First-principles data

compound & symmetry & case & functional & result \\
\hline
In$_{2}$Ga$_{2}$AsBi$_{3}$ & Imm2 & at 0.5 GPa & PBE+D3(BJ) & computed E$_{g}$ 0.00 eV \\
beta-germanium nitride & P6$_{3}$/m & - & PBE0@PBE & computed E$_{g}$ 4.34 eV \\
In$_{2}$Ga$_{3}$AlN$_{6}$ & P3m1 & - & SevenNet-0+D3(BJ) (machine-learned potential) & isotropic shear modulus μ (Hill approximation) 73.09 GPa; VRH Young's modulus 191.6 GPa; elastic constant C$_{11}$ 268.0 GPa; elastic constant C$_{12}$ 125.0 GPa; elastic constant C$_{13}$ 104.6 GPa; elastic constant C$_{33}$ 317.0 GPa \\
HfVSe$_{4}$ & - & two-dimensional (2D) nanosheet, +2% biaxial strain in its plane & LDA & density of states N(E) averaged over approximately E$_{F}$ ± 0.2 eV 0.551 states/eV per atom; near-E$_{F}$ spin polarization 77.61 %; maximum spin magnetic moment on a single atom 1.044 μB \\